First-principles data

FMnO2Tl2 (C2/m) by DFT-r2SCAN → largest spin moment on one atom 4.420 μB
CsFeS2 (Immm) by DFT-r2SCAN → largest spin moment on one atom 3.291 μB